Formula, Symmetry, Functional, E_form [eV atom⁻¹]
InLi₂Mg, "Fm3̄m, no. 225", DFT-r2SCAN, -0.3
Ga₂InSb₃, "Cc, no. 9", HSE06+D3, -0.2
CsO₃Sb, "Fd3̄m, no. 227", r2SCAN+rVV10, -1.7
LaNO₂Ti, "I2₁2₁2₁, no. 24", HSE06+D3, -2.9
Na2NbF6, P42/mnm, DFT-r2SCAN, -3.2
As₂Si₂Zr₅, "Cmce, no. 64", DFT-r2SCAN, -1.1
CePa2O7, Immm, r2SCAN+rVV10, -3.7
Zr5Pb3O, P63/mcm, DFT-r2SCAN, -0.9
Ga₂Ni₃Zr, "P6/mmm, no. 191", DFT-r2SCAN, -0.4
Mg₄O₅V, "I4/m, no. 87", DFT-r2SCAN, -2.8
AgAlHg₂S₄, "I4̄2m, no. 121", DFT-r2SCAN, -0.6
Pb₃SnTe₄, "Cmmm, no. 65", r2SCAN+rVV10, -0.4
PbIn3O6, R-3, DFT-r2SCAN, -1.5
GaTe₂Y₃, "Immm, no. 71", DFT-r2SCAN, -1.3
ordered HfGe₀.₅Si₀.₅, "Amm2, no. 38", DFT-r2SCAN, -0.8
GeNa₂Zn, "Cmcm, no. 63", r2SCAN+rVV10, -0.2
In6TeO12, R-3, DFT-r2SCAN, -1.7
MnIrSi, Pnma, DFT-r2SCAN, -0.7
B₂CrInO₆, "R3̄, no. 148", DFT-r2SCAN, -2.4
C₄HfSc₅, "C2/m, no. 12", DFT-r2SCAN, -0.7
L12 Ir₃Ti, -, DFT-r2SCAN, -0.8
L10 AuPd, -, DFT-r2SCAN, -0.1
AlCu₃S₄, "I4̄2m, no. 121", DFT-r2SCAN, -0.6
VSbO4, Pbcn, r2SCAN+rVV10, -2.1
GdSn, Cmcm, DFT-r2SCAN, -0.8
CFLa, "C2/m, no. 12", DFT-r2SCAN, -2.2
L12 NbRu₃, -, DFT-r2SCAN, -0.1
BeAl2Te4, I-4, DFT-r2SCAN, -0.5
Zr4Cd2O, C2/m, DFT-r2SCAN, -0.9
PaCu2In, Fm-3m, DFT-r2SCAN, -0.1
LaBi3Ti3O12, Pc, r2SCAN+rVV10, -2.7
SbSc₂Te, "P6₃/mmc, no. 194", DFT-r2SCAN, -1.3